Simulation summary

low-density amorphous InGaZnO$_{4}$ (5.53 g/cm³), O atom (bonded to 1 Ga and 2 Zn; to 1 In, 1 Ga and 2 Zn without the defect; 2.66 Å from the defect) at an O vacancy holding one H (charge +1; as H on metal; the missing O was bonded to 1 Ga and 2 Zn; nearest metals Ga at 1.7 Å, Zn at 2.0 Å, Ga at 3.0 Å, Zn at 3.1 Å and Ga at 3.7 Å) | r²SCAN (remark: not checked against measurements; a learned potential made the glass; without the cell's charged background, about 0.2 eV higher per unit of positive charge; with the core hole its sign may differ) | O 1s binding energy shift without final-state effects, relative to the O average in the defect-free film -0.23 eV | initial-state O 1s core-level binding energy shift relative to the same atom in the defect-free structure -0.21 eV